| Formula | Case | Method | Remark | Quadrupole coupling C_Q of ⁶⁷Zn [MHz] | Field-gradient asymmetry η |
|---|---|---|---|---|---|
| underdense amorphous InGaZnO$_{4}$ of density 5.24 g/cm³ | Zn atom (bonded to 5 O; 2.73 Å from the defect) at interstitial H (charge -1; as H on metal; nearest metals Ga at 1.5 Å, Zn at 2.7 Å, Ga at 2.8 Å, Ga at 3.0 Å and In at 3.0 Å) | DFT (r2SCAN) | such values missed their lab check; a learned potential made the glass; usually not the lowest form at this charge | -20.7 | 0.84 |